BaSrScGaSnO3 in P4/nmm, (101) surface by PBEsol -> surface energy γ 0.72 J m-2